Crystal; Space group; System; Method; Calculated band gap E_g [eV]
lithium strontium copper oxide LiSr2CuO4; P4/mmm, #123; constrained to the LiSr2AgO4 lattice; HSE06 hybrid DFT; 1.70
Zr3SnSe2Te6; P2/m, #10; -; DFT-LDA; 0.00
HgCd2S2Se; R3m, #160; constrained to the HgZn2S2Se lattice; HSE06 hybrid DFT; 1.23
YScOS2; P4/nmm, #129; constrained to the LaScOS2 lattice; HSE06 hybrid DFT; 1.16